Compound & Space group & Case & Functional & Remark & Specific surface energy [J m⁻²] \\
\hline
Ag3Cu4 & No. 166 & (11-20) surface, slab thickness = 5.5 Å & PBEsol & - & 1.36 \\
Ti5GeSb2 & I4/mcm & (101) surface, 9.2 Å film & r2SCAN+D3(BJ)-ATM & doubtful: it includes the strain energy of another functional's geometry & 1.78 \\
UTcC2 & No. 62 & (001) surface, slab thickness = 11.0 Å & PBEsol & - & 3.00 \\
CaAg2Zn2 & No. 139 & (100) surface, slab thickness = 8.3 Å & PET-MAD-S 1.6 (machine-learned potential) & - & 0.86 \\
MgZr2Mo & No. 123 & (110) surface, slab thickness = 7.2 Å & HSE06 & doubtful: it includes the strain energy of another functional's geometry & 1.80 \\
ScInMnSe3 & No. 63 & (110) surface, slab thickness = 3.7 Å & r²SCAN & not the ground state; doubtful: it includes the strain energy of another functional's geometry & 0.56 \\
manganese aluminum (MnAl) & No. 141 & (101) surface, slab thickness = 9.9 Å & PBEsol & - & 2.45 \\
U2AsN2 & No. 164 & (11-20) surface, slab thickness = 3.8 Å & optB86b-vdW+SOC & doubtful: it includes the strain energy of another functional's geometry & 1.65 \\
ordered RuGe0.5Sn0.5 & No. 123 & (110) surface, slab thickness = 8.7 Å & MACE-MPA-0 (machine-learned potential) & - & 1.00 \\
IrAl6Si2 & No. 189 & (10-10) surface, slab thickness = 11.5 Å & r2SCAN+SOC & - & 0.85 \\
MgZr4Rh5 & P4/mmm & (101) surface, 12.7 Å film & PBEsol & - & 2.27 \\
CaNiAgGe & No. 129 & (100) surface, slab thickness = 3.9 Å & PBEsol & - & 1.06 \\